BiK2Te4Y in P2/m, monoclinic by AM05 => calculated lowest direct bandgap 1.618 eV
CsRbTl2Hg2S4 in P2 by r²SCAN+D4 => V/N 33.9 Å³/atom
Mo5Nb2Ti in I4/mmm, tetragonal by HSE06 hybrid DFT => density of states within about 0.2 eV of the Fermi energy 0.666 states/eV per atom
yttrium(III) oxide in P63/mmc, hexagonal by r²SCAN+D3(BJ) => ΔEf -3.81 eV atom⁻¹; vs experimental value: Y2O3 (Ia-3): formation enthalpy -1905.3 kJ/mol (298 K)